Simulation summary

Within r²SCAN-D4//ωB97X-D3(BJ), the gas-phase MoCl$_5$···Al(C$_2$H$_5$)$_3$ adduct formed prior to ligand exchange to Mo(C$_2$H$_5$)Cl$_4$ and Al(C$_2$H$_5$)$_2$Cl (doublet state) (remark: not checked against measurements) is found to have a H$_{rel}$ (298 K, separated reactants as zero) of -52.3 kJ/mol.
Within PBE0-D3(BJ)//ωB97X-D3(BJ), the product complex in the Ti(CH$_2$)Cl$_3$ + NH$_3$ abstraction channel of the gas-phase Ti(CH$_3$)Cl$_3$ + NH$_2$ reaction (doublet state) (remark: not checked against measurements) is found to have a H$_{rel}$ (298 K, separated reactants as zero) of -95.1 kJ/mol.
Within PBE0-D3(BJ)//ωB97X-D3(BJ), the reactant complex of the gas-phase protolysis Mo((CH3)3CN)2Cl2 + HCOOH → Mo((CH3)3CN)2(HCOO)Cl + HCl (singlet) (remark: not checked against measurements) is found to have a H$_{rel}$ (298 K, separated reactants as zero) of -39.3 kJ/mol.
Within ωB97M-V//ωB97X-D3(BJ), the reactant complex of the gas-phase ligand exchange ZrHF3 + BH3 → ZrH2F2 + BH2F (singlet) (remark: not checked against measurements) is found to have a H$_{rel}$ (298 K, separated reactants as zero) of -197.9 kJ/mol.